According to PET-OMat-S (machine-learned potential), InCr₂ (I4/mmm, #139) (remark: without LO-TO splitting) has a highest phonon wavenumber at q = 0 (without LO–TO splitting) of 280 cm⁻¹. At the DFT-HSE06 level, CuNb₂Si₂ (Immm, #71) shows an average volume per atom of 14.5 Å^3/atom. According to DFT-HSE06, IrBaTe (P6̄m2, #187) has a theoretical VBM–CBM gap of 0.00 eV. At the DFT (LDA) level, Ru3Al2Sn (P-3m1) shows an average volume per atom of 14.0 Å^3/atom. According to r2SCAN+D4, BaLi₂SiS₄ (I4̄2m, #121) has an effective mass of electrons of 0.44 m_e. At the r2SCAN+rVV10 level, W₂ZrS₅Se (Cm, #8) (P = 6 GPa) shows an average volume per atom of 18.2 Å^3/atom. At the DFT-HSE06 level, InCuNi₂ (Fm3̄m, #225) (remark: doubtful: it includes the strain energy of another functional's geometry) shows an E_form of -0.08 eV per atom. At the PET-OMAD-S (machine-learned potential) level, Al₇Ru (P1̄, #2) shows a shear modulus (VRH average) of 41.47 GPa, a modulus of elasticity (Hill average) of 110.0 GPa, a Hill-averaged Poisson ratio of 0.326, an aggregate compressional wave velocity V_P of 6.327 km/s, a transverse sound velocity v_t of the polycrystalline aggregate of 3.218 km/s and a Debye temperature derived from elastic moduli of 435.1 K.